Calculated properties

Pd(111) on Sr-ended SrZrO3(101) (orthorhombic perovskite structure) | r2SCAN+rVV10 | interfacial distance: 2.38 angstrom